compound; case; method; remark; energy change on moving the solute from its most stable bulk Cu site to the most stable segregation site (negative if bound) [eV]
B in the Σ = 5 (210) symmetric tilt boundary of fcc Cu, tilt axis [001]; segregant areal density 1.17 nm^-2; PBEsol; the same calculation in r2SCAN missed its lab check; -1.69